MgHgZn2TeSe3 [Cm], ordering with Cm symmetry, 50% of pairs unlike by HSE06 => calculated band-gap energy 1.73 eV
Mn5Pd [P-3m1], lattice parameters set to Co5Pd values by r2SCAN (remark: doubtful) => calculated band-gap energy 0.00 eV
Ti2SiCrC4 [P3m1], lattice parameters set to Ti2SiMoC4 values by v2-sregTM => calculated band-gap energy 0.00 eV
Mg3STe2 [Imm2] by LAK => calculated band-gap energy 2.75 eV
Ge5S2Se4Te4 [P3m1] by HSE06+D3(BJ) => calculated band-gap energy 0.00 eV
ZrSn3Se8 [P-3m1] by HSE06+D3 (remark: doubtful: the k-points may have missed a band edge, or a crossing of bands) => calculated band-gap energy 0.94 eV
MnAl12 [Im-3], under biaxial strain of +1.5% in the (001) plane by vdW-DF => calculated band-gap energy 0.00 eV
ZrCuGa [P63/mmc] by HSE06 => calculated band-gap energy 0.00 eV
beta-FeB by PBEsol+SOC => calculated band-gap energy 0.00 eV; vs observed: band gap 0 eV (a metal, no gap)
Sr2Pd4ZnSi3 [P-4m2] by r2SCAN => calculated band-gap energy 0.00 eV
C6H4ClNO [P21], +2% (100) biaxial strain, out-of-plane dimension fixed by HSE06+D3(BJ) => calculated band-gap energy 2.19 eV
In4Se3S2 [C2/m] by PBEsol => calculated band-gap energy 0.00 eV
MgCd2Zn3Te6 [P3m1] by GW (G0W0@r2SCAN) => calculated band-gap energy 2.06 eV
TaHf2S2Se4 [P3m1] by HSE06 => calculated band-gap energy 0.00 eV
CdSnS [P3m1], under biaxial strain of +1.2% in the (0001) plane by HSE12s => calculated band-gap energy 0.00 eV
GaB2N2Sb [Fmm2] by HSE06 => calculated band-gap energy 0.00 eV
Pt5SSe4Te5 [P3m1], -0.5% biaxial strain in the (0001) plane by r2SCAN+D3(BJ) => calculated band-gap energy 0.00 eV
BaIn [P-1] by PBEsol => calculated band-gap energy 0.00 eV
BiN2F5 [Immm], under biaxial strain of -1.5% in the (100) plane by PBEsol0 => calculated band-gap energy 5.13 eV
Sc3Ni2Ag [P4/mmm], under biaxial strain of +2.4% in the (100) plane by r2SCAN => calculated band-gap energy 0.00 eV
MnCrSi2 [P21] by PBEsol => calculated band-gap energy 0.00 eV
Hf2ZrCo [Cmc21], -1.6% uniaxial strain along [100] by HISS => calculated band-gap energy 0.00 eV
Pb2ZnGe2O7 [P-421m], lattice parameters set to Ca2ZnGe2O7 values by HSE06 => calculated band-gap energy 3.22 eV
Pd7Si [Fm-3m] by PBEsol => calculated band-gap energy 0.00 eV